First-principles data

Nb5B8F2 in R-3m; r2SCAN; formation energy per atom -1.0 eV/atom
Rb2SiP2 in Ibam; r2SCAN; optical permittivity ε_opt 4.98
Li2ThCl6 in C2/m; time-dependent LDA; main EELS peak energy (TDDFT) 23.2 eV
rhombohedral CaC6; r2SCAN; calculated band gap 0.0 eV [expt.: band gap = 0 eV (a metal, no gap)]
CuTe2Br in P21/c; HSE06; calculated band gap 1.3 eV [expt.: optical gap = 1.2 eV (single crystal, 298 K, spectral reflectance)]
Na2CeSe3 in Cmmm; r2SCAN+rVV10; volume 28 A^3/atom
Cs2NaCoCl6 in Fm-3m, #225; the Bethe-Salpeter equation (on r2SCAN's bands); BSE-calculated electron–hole binding energy of the lowest-lying spin-singlet exciton 2.395 eV; splitting between the lowest singlet and the lowest bright exciton 1730 meV; total oscillator strength of the lowest bright exciton 0.18 per nm³; singlet–triplet exchange splitting of the lowest exciton 617.8 meV
CaZnPb in P6_3mc, #186; r2SCAN; ρ_calc 6.98 g/cm³; energy relative to competing phases -14 meV atom⁻¹; cohesion energy 2.62 eV/atom; electronic density of states at the Fermi level N(EF) 0.10 per eV per atom
PtTl2 in Fm-3m; r2SCAN; phonon-limited resistivity at 300 K along the most conductive direction (r2SCAN) 10.87 μΩ-cm; resistivity ratio of the least conductive to the most conductive direction at the r2SCAN level 1; phonon-limited resistivity at 77 K from the Ziman formula (r2SCAN) 2.46 μΩ-cm; phonon-limited temperature coefficient of resistivity α (r2SCAN, 300 K) 0.34 % per K; Drude relaxation time at 300 K (r2SCAN) 10.9 fs; r2SCAN plasma frequency 6.43 eV
K2CuAs in Cmcm; r2SCAN+rVV10; calculated band gap 1.3 eV
PbTe2F10 in P-4m2, #115; HSE06; calculated band gap 6.3 eV
SrVSbO6 in P312, #149; r2SCAN; magnetic moment 0.0 μB/atom